Computed values

PBEsol predicts that the (11-20) surface of hexagonal PdSrTe in P-6m2 (9.2 Å thick film) has an ionization energy of 3.80 eV.
LDA gives a 2D slab of stibnite Sb2S3 (2 ML) an ionization energy of 5.65 eV.
rSCAN gives a 2D slab of trigonal In2Ca2S5 in P-3m1 (1 ML) an ionization energy of 5.90 eV.
SCAN+rVV10 gives the (0 1 0) surface of orthorhombic Sn2PbTe3 in Immm (6.3 Å thick film) an ionization energy of 4.20 eV.